First-principles data

When a metal with a share of the trapped electrons at an O vacancy (charge 0) in amorphous In-Zn mixed oxide with a molar In-to-Zn ratio of 1:1 is calculated with r2SCAN ΔSCF (remark: not checked against measurements; a learned potential made the glass; some sites may ionize in a larger cell; some sites aren't minima in HSE06; some sites include a lasting rearrangement of the glass), the In 3d ⟨ΔEb⟩ over the 6 sites with bonds to 5 O (zero at the mean In binding energy of the film without defects) is -0.27 eV.
When an In atom (with a share of the trapped electrons; neighbours O at 2.09, 2.11 and 2.14 Å; nearest metal In at 2.76 Å; 1.99 Å from the defect) at an O vacancy with one H 3.4 Å away (charge -1; as H on metal; the missing O was bonded to 3 In and 1 Ga; the metals nearest to the vacant site are In at 1.5 Å, In at 2.0 Å, Ga at 2.2 Å, In at 3.3 Å and Ga at 3.6 Å) in amorphous In-Ga mixed oxide with a molar In-to-Ga ratio of 1:1 is calculated with r2SCAN ΔSCF (remark: not checked against measurements; a learned potential made the glass; metals trap two of the electrons, and in HSE06 such forms are almost never as stable as charge +1; without the cell's charged background, about 0.2 eV higher per unit of positive charge), the In 3d chemical shift in binding energy, referenced to the average of all In sites in the defect-free film is -0.27 eV.
We ran LAK ΔSCF on r2SCAN geometries on a random atom in amorphous In-Zn mixed oxide with a molar In-to-Zn ratio of 5:1 (defect-free) (remark: not checked against measurements; a learned potential made the glass) and found that its average In 3d binding energy shift of 14 sites with respect to the In average in the defect-free film is -0.07 eV, its minimum ΔEB(In 3d) over 14 sites, referenced to the mean for In in the defect-free film is -0.45 eV, its In 3d chemical shift with respect to the average In 3d binding energy in the defect-free film, highest of 14 sites is 0.33 eV, its 1σ spread of the In 3d core-level binding-energy shift over 14 sites is 0.24 eV, its In 3d ⟨ΔEb⟩ over the 3 sites with bonds to 5 O (zero at the mean In binding energy of the film without defects) is 0.06 eV and its In 3d ⟨ΔEb⟩ over the 11 sites with bonds to 6 O (zero at the mean In binding energy of the film without defects) is -0.10 eV.
When an In atom (with a share of the trapped electrons; neighbours O at 2.12, 2.15, 2.28 and 2.56 Å; nearest metal In at 2.97 Å; 4.5 Å from the defect) at interstitial H (charge -1; as a hydroxyl; nearest metals Zn at 2.5 Å, Zn at 2.6 Å, In at 2.7 Å, In at 2.8 Å and In at 2.9 Å) in amorphous In-Zn mixed oxide with a molar In-to-Zn ratio of 2:1 is calculated with HSE06 ΔSCF on r2SCAN geometries (remark: not checked against measurements; a learned potential made the glass; metals trap two of the electrons, and in HSE06 such forms are almost never as stable as charge +1; includes a lasting rearrangement of the glass; without the cell's charged background, about 0.2 eV higher per unit of positive charge), the In 3d chemical shift in binding energy, referenced to the average of all In sites in the defect-free film is 0.14 eV.
We ran HSE06 ΔSCF on r2SCAN geometries on an In atom (with a share of the trapped electrons; neighbours O at 2.09, 2.22, 2.27 and 2.29 Å; nearest metal In at 2.86 Å; 2.52 Å from the defect) at interstitial H (charge -1; as a hydroxyl; nearest metals In at 2.5 Å, In at 2.6 Å, In at 2.8 Å, In at 3.0 Å and In at 3.3 Å) in amorphous In-Ga oxide (In:Ga = 3:1) (remark: not checked against measurements; a learned potential made the glass; it may ionize in a larger cell; metals trap two of the electrons, and in HSE06 such forms are almost never as stable as charge +1; without the cell's charged background, about 0.2 eV higher per unit of positive charge) and found that its In 3d chemical shift in binding energy, referenced to the average of all In sites in the defect-free film is -0.30 eV.
We ran r2SCAN ΔSCF on an In atom (with a share of the trapped electrons; neighbours O at 2.14, 2.16, 2.17 and 2.22 Å; nearest metal In at 2.93 Å; 1.98 Å from the defect) at an O vacancy (charge 0; the missing O was bonded to 2 In and 1 Zn; nearest metals In at 2.0 Å, In at 2.1 Å, Zn at 2.6 Å, Zn at 2.8 Å and Zn at 3.4 Å) in amorphous In-Zn mixed oxide with a molar In-to-Zn ratio of 1:3 (remark: not checked against measurements; a learned potential made the glass; it may ionize in a larger cell) and found that its In 3d chemical shift in binding energy, referenced to the average of all In sites in the defect-free film is -0.52 eV.
We ran r2SCAN ΔSCF on an In atom (neighbours O at 2.16, 2.19, 2.20, 2.21, 2.23 and 2.34 Å; nearest metal Zn at 2.99 Å) in amorphous mixed oxide of indium, gallium and zinc in the atomic proportions 2:3:1 (defect-free, quenched sample 3) (remark: not checked against measurements; a learned potential made the glass) and found that its In 3d chemical shift in binding energy, referenced to the average of all In sites in the defect-free film is 0.30 eV.
When an In atom (with a share of the trapped electrons; neighbours O at 2.16, 2.19, 2.26 and 2.38 Å; nearest metal In at 3.12 Å; 3.23 Å from the defect) at interstitial H (charge -1; as a hydroxyl; nearest metals Ga at 2.5 Å, In at 2.6 Å, Zn at 2.6 Å, Zn at 3.0 Å and In at 3.1 Å) in amorphous mixed oxide of indium, gallium and zinc in the atomic proportions 3:2:1 is calculated with HSE06 ΔSCF on r2SCAN geometries (remark: not checked against measurements; a learned potential made the glass; it may ionize in a larger cell; metals trap two of the electrons, and in HSE06 such forms are almost never as stable as charge +1; includes a lasting rearrangement of the glass; without the cell's charged background, about 0.2 eV higher per unit of positive charge), the In 3d chemical shift in binding energy, referenced to the average of all In sites in the defect-free film is -0.48 eV.
We ran HSE06 ΔSCF on r2SCAN geometries on an In atom (neighbours O at 2.09, 2.13, 2.22, 2.26 and 2.33 Å; H at 1.92 Å; nearest metal Zn at 2.92 Å; 1.92 Å from the defect) at interstitial H (charge -1; as H on metal; nearest metals In at 1.9 Å, In at 2.0 Å, In at 3.0 Å, Zn at 3.5 Å and Zn at 3.6 Å) in amorphous mixed oxide of indium, gallium and zinc in the atomic proportions 2:1:3 (remark: not checked against measurements; a learned potential made the glass; usually not the lowest form at this charge; includes a lasting rearrangement of the glass; without the cell's charged background, about 0.2 eV higher per unit of positive charge) and found that its In 3d chemical shift in binding energy, referenced to the average of all In sites in the defect-free film is -0.17 eV.
When an In atom (neighbours O at 2.13, 2.15, 2.16, 2.16 and 2.22 Å; H at 2.01 Å; nearest metal In at 3.19 Å; 2.01 Å from the defect) at an O vacancy holding one H (charge -1; as H on metal; the missing O was bonded to 3 In; nearest metals In at 2.0 Å, In at 2.1 Å, In at 2.3 Å, In at 3.1 Å and In at 3.3 Å) in amorphous mixed oxide of indium, gallium and zinc in the atomic proportions 4:1:1 is calculated with r2SCAN ΔSCF (remark: not checked against measurements; a learned potential made the glass; metals trap two of the electrons, and in HSE06 such forms are almost never as stable as charge +1; includes a lasting rearrangement of the glass; without the cell's charged background, about 0.2 eV higher per unit of positive charge), the In 3d chemical shift in binding energy, referenced to the average of all In sites in the defect-free film is -0.04 eV.
When an In atom (neighbours O at 2.08, 2.13, 2.16 and 2.20 Å; H at 1.99 Å; nearest metal Ga at 3.04 Å; 1.99 Å from the defect) at an O vacancy holding one H (charge +1; as H on metal; the missing O was bonded to 4 In; nearest metals In at 2.1 Å, In at 2.1 Å, In at 2.4 Å, In at 2.5 Å and Ga at 3.4 Å) in amorphous In-Ga oxide (In:Ga = 2:1) is calculated with HSE06 ΔSCF on r2SCAN geometries (remark: not checked against measurements; a learned potential made the glass; without the cell's charged background, about 0.2 eV higher per unit of positive charge), the In 3d chemical shift in binding energy, referenced to the average of all In sites in the defect-free film is 0.42 eV.
We ran HSE06 ΔSCF on r2SCAN geometries on an In atom (neighbours O at 2.03, 2.06, 2.08, 2.11 and 2.36 Å; nearest metal Ga at 3.05 Å) in amorphous mixed oxide of indium, gallium and zinc in the atomic proportions 1:4:1 (defect-free, quenched sample 3) (remark: not checked against measurements; a learned potential made the glass) and found that its In 3d chemical shift in binding energy, referenced to the average of all In sites in the defect-free film is -0.43 eV.
We ran PBEsol ΔSCF on r2SCAN geometries on the indium–sulfur complex (In_Hf–S_O) in monoclinic hafnium(IV) oxide (charge +3, on the O site with 4 Hf at 2.14 to 2.25 Å, atom: In with 6 O at 2.04 to 2.46 Å and 1 S at 2.59 Å, part of the defect) (remark: such values missed their lab check, which had only other elements) and found that its In 3d binding energy minus that of indium substituting for hafnium in charge state -1 is 0.87 eV.
When an In atom (neighbours O at 2.10, 2.12, 2.16 and 2.21 Å; H at 1.90 Å; nearest metal In at 3.28 Å; 1.9 Å from the defect) at interstitial H (charge -1; as H on metal; nearest metals In at 1.9 Å, In at 2.0 Å, In at 2.8 Å, In at 3.0 Å and In at 3.3 Å) in non-crystalline In2O3 is calculated with LAK ΔSCF on r2SCAN geometries (remark: not checked against measurements; a learned potential made the glass; usually not the lowest form at this charge; without the cell's charged background, about 0.2 eV higher per unit of positive charge), the In 3d chemical shift in binding energy, referenced to the average of all In sites in the defect-free film is -0.34 eV.
When an In atom (with a share of the trapped electrons; neighbours O at 2.09, 2.09, 2.20 and 2.47 Å; nearest metal Zn at 2.66 Å; 1.92 Å from the defect) at an O vacancy holding one H (charge -1; as H on metal; the missing O was bonded to 2 In and 2 Zn; nearest metals Zn at 1.8 Å, In at 1.9 Å, In at 1.9 Å, Zn at 2.5 Å and Zn at 3.1 Å) in amorphous mixed oxide of indium, gallium and zinc in the atomic proportions 5:1:6 is calculated with LAK ΔSCF on r2SCAN geometries (remark: not checked against measurements; a learned potential made the glass; the structure isn't a minimum in HSE06; metals trap two of the electrons, and in HSE06 such forms are almost never as stable as charge +1; without the cell's charged background, about 0.2 eV higher per unit of positive charge), the In 3d chemical shift in binding energy, referenced to the average of all In sites in the defect-free film is 0.05 eV.
When an In atom (bonded to 5 O at 2.06 to 2.31 Å and 1 F at 2.27 Å; bonded to the added F; 6.6 Å into the amorphous In3GaZn2O8 from the other interface) at an O vacancy with added 2 F (charge 0; 6.6 Å into the amorphous In3GaZn2O8 from the interface) in a stack of amorphous Al2O3 on amorphous In3GaZn2O8 is calculated with HSE06 ΔSCF (remark: atoms' shifts narrowly missed their lab check; one small model of the interface; includes a wider rearrangement of the stack), the In 3d core-level shift with respect to the mean binding energy in the interior of a-In3GaZn2O8 without the defect is 0.04 eV.
When an In atom (with a share of the trapped electrons; neighbours O at 2.17, 2.20, 2.25 and 2.27 Å; nearest metal In at 2.98 Å; 1.91 Å from the defect) at an O vacancy holding one H (charge -1; as H on metal; the missing O was bonded to 4 In; nearest metals In at 1.7 Å, In at 1.9 Å, In at 2.6 Å, In at 2.6 Å and In at 4.0 Å) in amorphous In-Ga-Zn oxide (In:Ga:Zn = 10:1:1) is calculated with HSE06 ΔSCF on r2SCAN geometries (remark: not checked against measurements; a learned potential made the glass; it may ionize in a larger cell; metals trap two of the electrons, and in HSE06 such forms are almost never as stable as charge +1; without the cell's charged background, about 0.2 eV higher per unit of positive charge), the In 3d chemical shift in binding energy, referenced to the average of all In sites in the defect-free film is -0.13 eV.
When an In atom (with a share of the trapped electrons; neighbours O at 2.12, 2.16, 2.18 and 2.44 Å; nearest metal Ga at 2.70 Å; 1.44 Å from the defect) at an O vacancy with one H 2.9 Å away (charge -1; as H on metal; the missing O was bonded to 2 In, 1 Ga and 1 Zn; the metals nearest to the vacant site are In at 1.4 Å, Ga at 1.7 Å, In at 2.5 Å, Zn at 2.5 Å and In at 3.6 Å) in amorphous In-Ga-Zn oxide (In:Ga:Zn = 3:1:1) is calculated with r2SCAN ΔSCF (remark: not checked against measurements; a learned potential made the glass; metals trap two of the electrons, and in HSE06 such forms are almost never as stable as charge +1; without the cell's charged background, about 0.2 eV higher per unit of positive charge), the In 3d chemical shift in binding energy, referenced to the average of all In sites in the defect-free film is -0.21 eV.
We ran HSE06 ΔSCF on r2SCAN geometries on an In atom (with a share of the trapped electrons; neighbours O at 2.10, 2.14, 2.21 and 2.22 Å; nearest metal Zn at 3.10 Å; 1.92 Å from the defect) at an O vacancy (charge 0; the missing O was bonded to 3 In; nearest metals In at 1.9 Å, In at 1.9 Å, In at 2.3 Å, Zn at 3.5 Å and Zn at 3.5 Å) in amorphous In-Ga-Zn oxide (In:Ga:Zn = 3:1:2) (remark: not checked against measurements; a learned potential made the glass) and found that its In 3d chemical shift in binding energy, referenced to the average of all In sites in the defect-free film is -0.34 eV.
When an In atom (with a share of the trapped electrons; neighbours O at 2.13, 2.14 and 2.16 Å; nearest metal Zn at 2.72 Å; 1.57 Å from the defect) at an O vacancy with one H 2.5 Å away (charge -1; as H on metal; the missing O was bonded to 1 In and 3 Zn; the metals nearest to the vacant site are In at 1.6 Å, Zn at 1.8 Å, Zn at 1.8 Å, Zn at 2.1 Å and In at 3.4 Å) in amorphous In-Zn mixed oxide with a molar In-to-Zn ratio of 1:2 is calculated with LAK ΔSCF on r2SCAN geometries (remark: not checked against measurements; a learned potential made the glass; it may ionize in a larger cell; metals trap two of the electrons, and in HSE06 such forms are almost never as stable as charge +1; without the cell's charged background, about 0.2 eV higher per unit of positive charge), the In 3d chemical shift in binding energy, referenced to the average of all In sites in the defect-free film is -0.26 eV.
We ran LAK ΔSCF on r2SCAN geometries on an In atom (with a share of the trapped electrons; neighbours O at 2.14, 2.24, 2.25 and 2.50 Å; nearest metal Zn at 2.92 Å; 3.23 Å from the defect) at interstitial H (charge -1; as a hydroxyl; nearest metals Zn at 2.4 Å, Zn at 2.5 Å, Zn at 2.5 Å, Ga at 2.5 Å and Zn at 2.9 Å) in amorphous mixed oxide of indium, gallium and zinc in the atomic proportions 1:1:2 (remark: not checked against measurements; a learned potential made the glass; it may ionize in a larger cell; metals trap two of the electrons, and in HSE06 such forms are almost never as stable as charge +1; without the cell's charged background, about 0.2 eV higher per unit of positive charge) and found that its In 3d chemical shift in binding energy, referenced to the average of all In sites in the defect-free film is -1.18 eV.
We ran HSE06 ΔSCF on an In atom (bonded to 5 O at 2.07 to 2.18 Å; 2.6 Å from the defect's centre; 2.4 Å into the amorphous In2O3 from the interface) at an O vacancy (charge +2; at the interface) in a stack of amorphous HfO2/amorphous In2O3 heterostructure (remark: atoms' shifts narrowly missed their lab check; one small model of the interface; includes a wider rearrangement of the stack) and found that its In 3d core-level shift with respect to the mean binding energy in the interior of a-In2O3 without the defect is -0.09 eV.
We ran r2SCAN ΔSCF on HSE06 geometries on an In atom (bonded to 4 O at 1.98 to 2.32 Å; 2.9 Å from the defect's centre; 1.6 Å into the amorphous SiO2 from the interface) at an O vacancy with added N (charge +5; 0.5 Å into the amorphous InGaZnO4 from the interface) in a stack of amorphous SiO2/amorphous InGaZnO4 heterostructure (remark: atoms' shifts narrowly missed their lab check; one small model of the interface; includes a wider rearrangement of the stack; an unsure alignment; atoms move off their sites; the passivant doesn't stay bonded at the defect) and found that its change in the same atom's In 3d binding energy on introducing the defect is 2.03 eV.
When the metal atom (of those within 4 Å) whose 1s level changes most at an O vacancy (charge +2) in a-InGaZnO4 (cooling rate 3 K/ps) is calculated with HSE06 ΔSCF on r2SCAN geometries (remark: not checked against measurements; a learned potential made the glass; without the cell's charged background, about 0.2 eV higher per unit of positive charge; some sites include a lasting rearrangement of the glass), the average In 3d chemical shift at 15 indium sites from the mean indium binding energy in the defect-free film is 0.34 eV, the minimum In 3d core-level shift (CLS) across 15 In sites, referenced to the mean In binding energy in the defect-free film is 0.01 eV, the highest indium 3d binding-energy shift among the 15 sites occupied by indium, with that element's mean in the defect-free film taken as zero is 1.03 eV, the In 3d ⟨ΔEb⟩ over the 5 sites with bonds to 4 O (zero at the mean In binding energy of the film without defects) is 0.46 eV, the In 3d ⟨ΔEb⟩ over the 7 sites with bonds to 5 O (zero at the mean In binding energy of the film without defects) is 0.31 eV and the In 3d ⟨ΔEb⟩ over the 3 sites with bonds to 6 O (zero at the mean In binding energy of the film without defects) is 0.23 eV.